Computed values

Rh<sub>2</sub>NiCu<sub>5</sub> (C2/m) by GGA-PBEsol → mean distance from the Rh site to its 14 nearest neighbours 2.674 Å